Computed values

HISS run on bixbyite yttrium(III) oxide, substitutional Ge impurity at the Y site (Ge_Y), 6-fold O-coordinated Y site, mean distance 2.28 Å, total magnetic moment 0 μB for q = +1 and 1 μB for q = 0 (remark: one charge is never the lowest (negative U); from an extrapolated curve; such values missed their lab check) finished: Franck–Condon relaxation energy in charge state 0 after a vertical transition from charge state +1 = 2.04 eV
DFT-HSE06 run on wurtzite ZnO in P63mc, C on O's site, net spin 0 μB at charge +4 and 1 μB at charge +3 (remark: the same atoms are lower as another defect; one charge is never the lowest (negative U); an unsure charge correction; such values missed their lab check) finished: Franck–Condon relaxation energy in charge state +4 after a vertical transition from charge state +3 = 1.18 eV, Huang–Rhys factor on the q = +4 potential energy surface, starting from the q = +3 structure = 66, 1D effective phonon energy ħΩ, charge +4, +4/+3 CCD = 15 meV, 1D effective phonon energy ħΩ, charge +3, +4/+3 CCD = 16 meV
DFT-HSE06 run on hexagonal gallium mononitride, Ga vacancy adjacent to a substitutional P impurity at the N site (V_Ga–P_N), total magnetization (μB): 1 for q = 0, 0 for q = -1 (remark: the same atoms are lower as another defect; it has rearranged away from the named sites; one charge would lose its carrier to a band; such values missed their lab check) finished: Franck–Condon relaxation energy in charge state 0 after a vertical transition from charge state -1 = 2.23 eV
DD-r2SCAN run on sapphire (aluminium oxide), H in an interstitial position adjacent to a substitutional F impurity at the O site (H_i–F_O), net spin moment: 0 μB for charge +2, 1 μB for charge +1, metastable defect configuration for charge +2 (remark: one charge is never the lowest (negative U); the pair isn't bound at some charges; from an extrapolated curve; such values missed their lab check) finished: Franck–Condon relaxation energy in charge state +1 after a vertical transition from charge state +2 = 4.51 eV
DFT-r2SCAN run on 4H-carborundum, substitutional Cl impurity at the C site adjacent to antisite C on the Si sublattice (Cl_C–C_Si), on a hexagonal C lattice site and a quasi-cubic Si lattice site, total spin moment 1 μB in the 0 charge state and 0 μB in the -1 charge state (remark: the same atoms are lower as another defect; depends on the cell's size; such values missed their lab check) finished: Franck–Condon relaxation energy in charge state 0 after a vertical transition from charge state -1 = 0.53 eV, Huang–Rhys factor on the q = 0 potential energy surface, starting from the q = -1 structure = 8.6, 1D effective phonon energy ħΩ, charge 0, 0/-1 CCD = 56 meV, Franck–Condon relaxation energy in charge state -1 after a vertical transition from charge state 0 = 0.40 eV, Huang–Rhys factor on the q = -1 potential energy surface, starting from the q = 0 structure = 6.2, 1D effective phonon energy ħΩ, charge -1, 0/-1 CCD = 57 meV
DFT-HSE06 run on alpha-quartz silicon(IV) oxide, O vacancy adjacent to a substitutional Mg impurity at the Si site (V_O–Mg_Si), total magnetization (μB): 1 for q = +1, 0 for q = 0 (remark: such values missed their lab check) finished: Franck–Condon relaxation energy in charge state +1 after a vertical transition from charge state 0 = 0.89 eV, Huang–Rhys factor on the q = +1 potential energy surface, starting from the q = 0 structure = 20, 1D effective phonon energy ħΩ, charge +1, +1/0 CCD = 32 meV, Franck–Condon relaxation energy in charge state 0 after a vertical transition from charge state +1 = 1.45 eV, Huang–Rhys factor on the q = 0 potential energy surface, starting from the q = +1 structure = 30, 1D effective phonon energy ħΩ, charge 0, +1/0 CCD = 41 meV
HISS run on hafnium zirconate in Pc, H in an interstitial position adjacent to a substitutional C impurity at the O site (H_i–C_O), on the O sublattice with 2 Hf and 2 Zr neighbours, average bond length 2.19 Å, total magnetization 1 μB for q = 0 and 0 μB for q = -1, in a metastable structure at q = 0 (remark: one charge is never the lowest (negative U); such values missed their lab check) finished: Franck–Condon relaxation energy in charge state 0 after a vertical transition from charge state -1 = 1.11 eV, Huang–Rhys factor on the q = 0 potential energy surface, starting from the q = -1 structure = 30, 1D effective phonon energy ħΩ, charge 0, 0/-1 CCD = 31 meV, Franck–Condon relaxation energy in charge state -1 after a vertical transition from charge state 0 = 1.17 eV, Huang–Rhys factor on the q = -1 potential energy surface, starting from the q = 0 structure = 31, 1D effective phonon energy ħΩ, charge -1, 0/-1 CCD = 32 meV
DD-r2SCAN run on indium gallium zinc oxide in P2/m, Ga vacancy adjacent to a substitutional Si impurity at the Ga site (V_Ga–Si_Ga), cation-ordered structure, total magnetic moment 1 μB for q = +1 and 0 μB for q = 0 (remark: one charge is never the lowest (negative U); such values missed their lab check) finished: Franck–Condon relaxation energy in charge state +1 after a vertical transition from charge state 0 = 1.50 eV, Huang–Rhys factor on the q = +1 potential energy surface, starting from the q = 0 structure = 47, 1D effective phonon energy ħΩ, charge +1, +1/0 CCD = 29 meV, Franck–Condon relaxation energy in charge state 0 after a vertical transition from charge state +1 = 1.63 eV, Huang–Rhys factor on the q = 0 potential energy surface, starting from the q = +1 structure = 51, 1D effective phonon energy ħΩ, charge 0, +1/0 CCD = 29 meV
DD-r2SCAN run on diamond-cubic germanium in Fd-3m, S at a substitutional site adjacent to C at a substitutional site (S_Ge–C_Ge), total magnetization (μB): 1 for q = +1, 0 for q = 0 (remark: such values missed their lab check) finished: Franck–Condon relaxation energy in charge state +1 after a vertical transition from charge state 0 = 0.09 eV, Huang–Rhys factor on the q = +1 potential energy surface, starting from the q = 0 structure = 4.6, 1D effective phonon energy ħΩ, charge +1, +1/0 CCD = 21 meV, Franck–Condon relaxation energy in charge state 0 after a vertical transition from charge state +1 = 0.10 eV, Huang–Rhys factor on the q = 0 potential energy surface, starting from the q = +1 structure = 4.5, 1D effective phonon energy ħΩ, charge 0, +1/0 CCD = 23 meV
HISS run on monoclinic hafnium dioxide in P2_1/c, H in an interstitial position adjacent to a substitutional S impurity at the O site (H_i–S_O), 3-fold Hf-coordinated O site, mean distance 2.08 Å, total magnetic moment 1 μB for q = +2 and 0 μB for q = +1 (remark: it has rearranged away from the named sites; one charge is never the lowest (negative U); such values missed their lab check) finished: Franck–Condon relaxation energy in charge state +2 after a vertical transition from charge state +1 = 1.21 eV, Huang–Rhys factor on the q = +2 potential energy surface, starting from the q = +1 structure = 33, 1D effective phonon energy ħΩ, charge +2, +2/+1 CCD = 32 meV, Franck–Condon relaxation energy in charge state +1 after a vertical transition from charge state +2 = 1.58 eV, Huang–Rhys factor on the q = +1 potential energy surface, starting from the q = +2 structure = 40, 1D effective phonon energy ħΩ, charge +1, +2/+1 CCD = 35 meV
HISS run on rutile tin(IV) oxide in P4_2/mnm, substitutional Ag impurity at the Sn site (Ag_Sn), total magnetization (μB): 0 for q = +1, 1 for q = 0 (remark: a lower electronic state was found; such values missed their lab check) finished: Franck–Condon relaxation energy in charge state +1 after a vertical transition from charge state 0 = 0.94 eV, Huang–Rhys factor on the q = +1 potential energy surface, starting from the q = 0 structure = 17, 1D effective phonon energy ħΩ, charge +1, +1/0 CCD = 50 meV, Franck–Condon relaxation energy in charge state 0 after a vertical transition from charge state +1 = 1.02 eV, Huang–Rhys factor on the q = 0 potential energy surface, starting from the q = +1 structure = 19, 1D effective phonon energy ħΩ, charge 0, +1/0 CCD = 47 meV
HISS run on rutile germanium oxide in P4_2/mnm, substitutional Os impurity at the Ge site (Os_Ge), total magnetization (μB): 0 for q = +2, 1 for q = +1 (remark: a lower electronic state was found; such values missed their lab check) finished: Franck–Condon relaxation energy in charge state +2 after a vertical transition from charge state +1 = 0.86 eV, Huang–Rhys factor on the q = +2 potential energy surface, starting from the q = +1 structure = 11, 1D effective phonon energy ħΩ, charge +2, +2/+1 CCD = 70 meV, Franck–Condon relaxation energy in charge state +1 after a vertical transition from charge state +2 = 0.87 eV, Huang–Rhys factor on the q = +1 potential energy surface, starting from the q = +2 structure = 11, 1D effective phonon energy ħΩ, charge +1, +2/+1 CCD = 70 meV